Simulation summary

| crystal | system | theory | remark | result |
|---|---|---|---|---|
| a-SiO₂ slab with 4.1 surface OH per nm² | reaction HexSH → C6H13S* + H* (by S-H scission, opening one of the surface's Si-O bonds; HexSH = hexanethiol), in-plane cell area 1.45 nm², pressure of the gas 10 Pa | transition-state theory on rev-vdW-DF2//r2SCAN+rVV10 | this method missed its lab check on sticking probabilities; a lower path may exist; one patch of a glass that a learned potential made; the saddle covers only part of the step; the slab has a lower form; with estimated vibrations | log10 of the rate constant of the reaction from the adsorbed state in s⁻¹ (250 °C) -3.1 |
| gas-phase dissociation AlMe(OH)2⁻ → AlMe(OH) + OH⁻ | - | ωB97M-V//ωB97X-D3(BJ) | not checked against measurements; the ion is at best metastable | dissociation energy at 0 K 3.70 eV |